First-principles data

[r2SCAN] BaGaGe [P6₃/mmc]: pressure coefficient dω/dp of the highest optical phonon = 8.1 cm-1/GPa, Grueneisen coefficient of the highest-lying vibrational mode = 1.58, lowest mode Grüneisen parameter γ_i, excluding modes below 50 cm-1 = -1.9, elastic bulk modulus = 46 GPa
[r²SCAN+SOC] BaCaMgAsP [Cmc21], electrons: peak relaxation-time-normalized power factor at 300 K with S at least 100 μV K⁻¹ in absolute value = 3.7 ×10¹⁰ W/(m K² s), peak relaxation-time-normalized power factor at 600 K with S at least 100 μV K⁻¹ in absolute value = 10 ×10¹⁰ W/(m K² s), peak relaxation-time-normalized power factor at 900 K with S at least 100 μV K⁻¹ in absolute value = 25 ×10¹⁰ W/(m K² s)